Computed values

With DFT-r2SCAN, we obtain for LaAcCs$_2$Se$_4$ [P2/m, No. 10] a static ε$_r$ of 11.7. Calculations on ScYLa$_2$O$_6$ [P$\bar{6}$m2, No. 187] with DFT-PBEsol yield a static ε$_r$ of 21.0. Calculations on ZnCdMgTe$_3$ [Imm2, No. 44] with DFT-PBEsol (remark: doubtful) yield a static ε$_r$ of 10.3. Calculations on ZnMgGeSiP$_4$ [I$\bar{4}$, No. 82] with DFT-PBEsol yield a static ε$_r$ of 12.5. Calculations on Zn$_2$CdMgSe$_4$ [I$\bar{4}$2m, No. 121] with DFT-PBEsol (remark: doubtful) yield a static ε$_r$ of 9.7. Calculations on Ag2CaSnCl6 [R3] with DFT-r2SCAN yield a static ε$_r$ of 13.8. Calculations on Cu₂AgFrSe₂ [C2/m] (+1% biaxial strain in the (010) plane) with r2SCAN+D3(BJ) yield a static ε$_r$ of 6.5. Calculations on Ga2S2Te [I41md] (+1.5% uniaxial strain along [100]) with DFT-r2SCAN yield a static ε$_r$ of 8.4.